homogeneous gas-phase silylation step MoO₂Br₂ + Si₂Cl₆ → MoO₂(SiCl₃)Br + SiBrCl₃
functional: ωB97X-D3(BJ)
internuclear separation of the reacting Mo–Br bond in the first reactant: 2.38 Å
Mayer bond index for the Mo-Br bond that reacts in the first reactant: 1.03
Mo partial charge in the first reactant (Hirshfeld scheme): 0.83 e
length of the Si-Si bond of the second reactant that undergoes reaction: 2.31 Å
order of the reacting silicon-silicon bond in the second reactant from Mayer analysis: 0.90
Hirshfeld stockholder charge on the Si atom where the second reactant reacts: 0.24 e